Simulation summary

Within DFT (PBEsol), tetragonal ZrMoC2 [P4/mmm] (+0.75% uniaxial strain along [001]) is found to have an average lateral strain of -0.121 %.

Within PET-OMAD-S (machine-learned potential), orthorhombic YSc2InN4 [Pmm2] (-1% biaxial strain in the (001) plane) is found to have an energy difference ΔE with respect to the unstrained lattice of 3.002 meV/atom and a mean in-plane stress (negative in compression) of -3.967 GPa.

MnTe [Cmc21] (+1.5% uniaxial strain along [010], other dimensions held) was studied in vdW-DF2 (remark: doubtful: the k-points may have missed a band edge, or a crossing of bands), where its effective mass of electrons equals 2.02 m₀.

Within DFT (PBE), trigonal V10BSi6 [P-31m] is found to have a formation energy from the elements of -0.63 eV/atom.

TaNb3O8 [Cmmm] (-1% uniaxial strain along [001]) was studied in DFT (PBEsol) (remark: doubtful: the cell may not be fully relaxed), where its mean NN distance equals 2.011 angstrom, its shortest center-to-vertex distance in the Nb coordination polyhedron equals 2.005 angstrom and its longest Nb bond length in the first coordination shell equals 2.074 angstrom.

Within PET-MAD-S 1.6 (machine-learned potential), AlB2-type tantalum diboride [P6/mmm] (remark: without LO-TO splitting) is found to have a top zone-centre optical mode of 829 cm^-1.

trigonal CaCd2As2 [P-3m1] was studied in DFT (PBE) (remark: doubtful: the gap is so narrow that the bands may be inverted), where its harmonic average of the effective mass of holes over crystal directions equals 0.055 m₀.

HfPtSe4 [P2/m] was studied in HSE06 hybrid DFT, where its computed band gap equals 0.54 eV.